## CaGaO₅Ta in C2/c, monoclinic
r2SCAN results
low-frequency dielectric constant: 30

## K₂PO₃F (dipotassium monofluorophosphate) in Pnma, orthorhombic
r2SCAN results
vibrational contribution to the free energy at 50 K: 68 meV per atom
vibrational contribution to the free energy at 100 K: 64 meV per atom
vibrational contribution to the free energy at 200 K: 48 meV per atom
vibrational contribution to the free energy at 298 K: 25 meV per atom
vibrational contribution to the free energy at 600 K: -84 meV per atom
vibrational contribution to the free energy at 1000 K: -282 meV per atom

## Ca₂O₁₀Si₂SnTi in P1̄, triclinic, mobile electrons
HSE06 with spin–orbit coupling results
max. power factor/τ (T = 300 K): 13 ×10¹⁰ W/(m K² s)
max. power factor/τ (T = 600 K): 13 ×10¹⁰ W/(m K² s)
max. power factor/τ (T = 900 K): 13 ×10¹⁰ W/(m K² s)

## Ga₂MgO₆Te in C2/c, monoclinic, at 300 kelvin
r2SCAN results
50% quantile of the κL-weighted phonon frequency distribution for a 100 nm grain size: 78 cm⁻¹
90% quantile of the κL-weighted phonon frequency distribution for a 100 nm grain size: 209 cm⁻¹

## I₄Na₂Pb in Cmmm, orthorhombic
r2SCAN+rVV10 results
square root of the a-axis mean-square displacement of I at 298 K: 0.153 angstrom
root mean square displacement (RMSD) of I along the crystallographic b axis at 298 K: 0.161 angstrom
rms vibrational amplitude of iodine in the c direction at 298 K: 0.153 angstrom

## CuO₄PdZn in Imma, orthorhombic
r2SCAN results
square root of the a-axis mean-square displacement of Cu at 298 K: 0.073 angstrom
root mean square displacement (RMSD) of Cu along the crystallographic b axis at 298 K: 0.069 angstrom
rms vibrational amplitude of copper in the c direction at 298 K: 0.082 angstrom
square root of the a-axis mean-square displacement of Zn at 298 K: 0.081 angstrom
root mean square displacement (RMSD) of Zn along the crystallographic b axis at 298 K: 0.075 angstrom
rms vibrational amplitude of zinc in the c direction at 298 K: 0.077 angstrom

## Al₃Ge₂NiY₃ in P6̄2m, hexagonal
r2SCAN results
a-axis resistivity at 300 K: 42 uOhm cm
resistivity parallel to c at 300 K: 57 uOhm cm

## GaMg₂O₆V in R3, rhombohedral
HSE06 results
optical dielectric constant: 4.36
refractive index (RI): 2.09
double refraction: 0.077
below-gap reflectance: 0.124
optical polarizability: 12.6 Å³ per formula unit

## CaGa₄O₇ in C2/c, monoclinic
r2SCAN results
average on-site force constant of Ca: 134 N/m
average on-site force constant of Ga: 378 N/m
average on-site force constant of O: 256 N/m

## alpha-CuNaO₄P
r2SCAN and HSE06 results
optical dielectric constant: 2.78
ionic dielectric constant: 3.89
refractive index (RI): 1.67
double refraction: 0.074
below-gap reflectance: 0.063
optical polarizability: 7.40 Å³ per formula unit

## Sr4Bi2O in I4/mmm, holes
r2SCAN with spin–orbit coupling results
remark: The undoped crystal's own electrons and holes change the coefficient by 10 μV/K or more up to 10¹⁸ per cm³ at 900 K, and the second set's often at heavier doping and lower temperature too. Those values hang on the gap, and on giving electrons and holes the same relaxation time. r2SCAN usually makes a gap too narrow. HSE06 gives these bands a gap of 0.86 eV
Seebeck coefficient at 300 K and a carrier concentration of 1e+18 cm⁻³: 387 μV/K
Seebeck coefficient at 300 K and a carrier concentration of 1e+19 cm⁻³: 210 μV/K
Seebeck coefficient at 300 K and a carrier concentration of 1e+20 cm⁻³: 84 μV/K
Seebeck coefficient at 300 K and a carrier concentration of 1e+21 cm⁻³: 15 μV/K

## BaCaO₇V₂ in Pnma, orthorhombic
r2SCAN results
square root of the a-axis mean-square displacement of V at 298 K: 0.095 angstrom
root mean square displacement (RMSD) of V along the crystallographic b axis at 298 K: 0.095 angstrom
rms vibrational amplitude of vanadium in the c direction at 298 K: 0.106 angstrom
square root of the a-axis mean-square displacement of O at 298 K: 0.124 angstrom
root mean square displacement (RMSD) of O along the crystallographic b axis at 298 K: 0.135 angstrom
rms vibrational amplitude of oxygen in the c direction at 298 K: 0.142 angstrom